{"compound": "single NO molecule on a free-standing h-BN monolayer with a pore formed by removing one six-membered ring and passivating each of the 6 edge atoms with one H", "system": "at the maximum of the minimum-energy path through the sheet", "method": "r2SCAN+rVV10", "remark": "the molecule can also react with the sheet", "highest harmonic wavenumber of the guest with the sheet frozen [1/cm]": 1908, "harmonic wavenumber ν̃ of the 2nd highest guest mode (rigid membrane) [1/cm]": 230, "3rd highest harmonic normal-mode frequency of the guest with all host atoms frozen [1/cm]": 196, "4th highest harmonic vibrational frequency of the guest with the sheet fixed [1/cm]": 146, "imaginary frequency νi of the reaction-coordinate mode (fixed membrane) [1/cm]": 109}
{"compound": "one H2 molecule on free-standing nanoporous graphene (one C6 ring removed, 6 pore-edge C atoms replaced by N)", "system": "at the maximum of the minimum-energy path through the sheet", "method": "r2SCAN+rVV10", "remark": "the molecule can also react with the sheet", "highest harmonic wavenumber of the guest with the sheet frozen [1/cm]": 4457, "harmonic wavenumber ν̃ of the 2nd highest guest mode (rigid membrane) [1/cm]": 450, "3rd highest harmonic normal-mode frequency of the guest with all host atoms frozen [1/cm]": 438, "4th highest harmonic vibrational frequency of the guest with the sheet fixed [1/cm]": 414, "imaginary frequency νi of the reaction-coordinate mode (fixed membrane) [1/cm]": 290}